underdense amorphous InGaZnO4 of density 5.53 g/cm³, O atom (bonded to 2 Ga and 1 Zn at 1.86 to 1.94 Å), quenched structure 5, no defects by LAK on r²SCAN geometries (remark: such values missed their lab check; a learned potential made the glass) => quadrupole coupling C_Q of ¹⁷O 5.36 MHz